compound  symmetry  case  theory  calculated band gap [eV]
Lu₂InGaSe₆  P6̄m2  pressure: 3 GPa  DFT-PBEsol  0.00